Simulation summary

Within r2SCAN on HSE06 geometries, a Co substitutional on Sn (Co<sub>Sn</sub>) in rutile SnO<sub>2</sub> [P4<sub>2</sub>/mnm, #136] (charge -1, spin 2, about D2h symmetry, nucleus: Sn with 6 O at 2.05 to 2.09 Å, 3.68 Å from the atom with the most spin, mean of 4 alike) (remark: the isotropic part lacks core polarization) is found to have an isotropic ¹¹⁹Sn hyperfine coupling a of -9.19 MHz and an axial ¹¹⁹Sn hyperfine coupling b (A∥ = a + 2b) of -1.50 MHz.